DFT-PBEsol run on Cs3PO2S2 (space group Imm2) finished: computed smallest direct gap = 3.048 eV
HSE06@PBE run on 4H-zinc sulphide (space group #186), +2% [0001] uniaxial strain finished: computed smallest direct gap = 3.304 eV; vs expt.: unstrained ZnS (4H, P63mc): band gap 3.85 eV
AM05 run on Na2ScH5 (space group #123) finished: computed smallest direct gap = 1.331 eV
DFT-PBEsol run on K2Ga2As3 (space group #14) finished: computed smallest direct gap = 1.145 eV
rVV10 run on C2I4O2Pt2 (space group #15) finished: computed smallest direct gap = 1.465 eV
HISS run on SnF4 (tin(IV) fluoride) (space group #15), at p = 4 GPa finished: computed smallest direct gap = 6.831 eV
hybrid DFT (HSE06) run on Al4ZrGeO10 (space group #38) finished: computed smallest direct gap = 5.846 eV
PBEsol+D3 run on Ca5Bi2O2 (space group #123), ε_biax = +3.6% in the (001) plane, all other strains zero finished: computed smallest direct gap = 0.896 eV
PBEsol+D3(BJ) run on C6H4F4Br2Bi2 (space group #2) finished: computed smallest direct gap = 1.305 eV
vdW-DF3-opt2 run on Rb3VTe4 (space group #217) finished: computed smallest direct gap = 0.607 eV
sX-LDA run on MgCd3Zn2Se6 (space group #8), (001) in-plane biaxial strain of -1% finished: computed smallest direct gap = 1.694 eV
WC run on KAuCl4 (potassium tetrachloroaurate(III)) (space group #14), uniaxial [010] strain of +2.4%, laterally clamped finished: computed smallest direct gap = 1.213 eV
SCAN run on InAl3PAs3 (space group #25) finished: computed smallest direct gap = 1.627 eV
GAM run on Hf2ZrTiO8 (space group C2/m), +1.5% biaxial strain in the (001) plane finished: computed smallest direct gap = 2.406 eV
DD-r2SCANH run on Ca3PClBr2 (space group #123) finished: computed smallest direct gap = 3.249 eV
hybrid DFT (HSE06) run on HgSbSe2I (space group #12) finished: computed smallest direct gap = 1.912 eV
HSE06+D3(BJ) run on verbeekite (palladium diselenide) finished: computed smallest direct gap = 0.641 eV, shear modulus (Hill average) = 40.10 GPa, Young's modulus (Hill average) = 100.4 GPa, energy relative to the octahedral (1T) structure = -58.48 meV/atom, Poisson's ratio (Hill average) = 0.253, longitudinal speed of sound in a polycrystal = 4.027 km/s
GW (G₀W₀@LDA) run on SrZrTeO6 (space group P312) finished: computed smallest direct gap = 5.085 eV
DFT (r2SCAN) run on ZnIn2GeO6 (space group #146), uniaxial [0001] strain of -2.4%, laterally clamped finished: computed smallest direct gap = 2.321 eV
DFT (r2SCAN) run on Ba2CaB2Se6 (space group #12) finished: computed smallest direct gap = 2.116 eV
GLLB-SC run on Cd3SiS2F6 (space group #164) finished: computed smallest direct gap = 5.175 eV
DSH run on BaSrNb4O12 (space group P2/m), -2.4% biaxial strain in the (100) plane finished: computed smallest direct gap = 5.735 eV; vs expt.: unstrained Ba0.5Sr0.5Nb2O6 (alloy, P4bm): smallest direct gap 4.4 eV (photoelectrolysis quantum efficiency)
DFT (LDA) run on SrBa3Ti4O12 (space group #38), same cell size and shape as SrPb3Ti4O12 finished: computed smallest direct gap = 1.766 eV
WC run on SrPb2N2 (space group P-3m1) finished: computed smallest direct gap = 0.186 eV
DFT (r2SCAN) run on Cs2NaNF6 (space group #225), at p = 3 GPa finished: computed smallest direct gap = 3.296 eV
hybrid DFT (HSE06) run on Y2Si2O7 (yttrium pyrosilicate) (space group #11), (010) in-plane biaxial strain of -1% finished: computed smallest direct gap = 7.245 eV
hybrid DFT (HSE06) run on Mg2InSbO6 (space group R3), +2% uniaxial strain along [0001], other dimensions held finished: computed smallest direct gap = 4.013 eV, median energy of the optical transitions = 11.14 eV, energy relative to the unstrained cell = 3.571 meV/atom, uniaxial stress, positive in tension = 5.403 GPa
LC-ωPBE run on Bi2TaVO8 (space group #13) finished: computed smallest direct gap = 8.989 eV
hybrid DFT (HSE06) run on Mg2HfZrN4 (space group #10), (001) in-plane biaxial strain of +2% finished: computed smallest direct gap = 2.096 eV, hole mass (harmonic mean over directions) = 0.471 m_e, mean in-plane stress, positive in tension = 8.796 GPa
HSE06+D3 run on Ca2Al2S5 (space group P-3m1) finished: computed smallest direct gap = 2.725 eV, shear modulus (Hill average) = 20.35 GPa, Young's modulus (Hill average) = 51.33 GPa, elastic constant C11 = 98.43 GPa, elastic constant C12 = 36.16 GPa, elastic constant C13 = 14.34 GPa
SCAN0 run on PbBr4 (lead tetrabromide) (space group #15), at p = 8 GPa finished: computed smallest direct gap = 2.591 eV
BEEF-vdW run on Bi2CN2O2 (space group #164), ε_biax = +2.4% in the (10-10) plane, all other strains zero finished: computed smallest direct gap = 2.171 eV